Simulation summary

Task: estimate the r2SCAN+rVV10 result for an unsupported 6-cation-layer ZrO2 (010) slab cleaved from the monoclinic P21/c phase (clean surface) (remark: not checked against measurements).
Answer: tensile (+) or compressive (−) surface stress along the cell's 5.13 Å axis 0.86 N/m, in-plane surface stress normal to the 5.13 Å lattice vector (positive = tensile) 4.61 N/m and absolute in-plane shear surface stress parallel to the 5.13 Å cell edge 0.49 N/m